formula & space group & case & method & enthalpy of formation [eV atom⁻¹] \\
\hline
indium copper oxide (In₄CuO₇) & C2/m & - & MACE-MPA-0 (machine-learned potential) & -1.4 \\
Be₈HfTa₃ intermetallic & Fmmm & - & SCAN+rVV10 & -0.2 \\
scandium silver gallium sulfide (ScAg₂GaS₄) & C2 & C2 site ordering & PET-MAD-S 1.6 (machine-learned potential) & -1.0 \\
Ca5B3O9F & Cm & - & PBEsol & -3.1 \\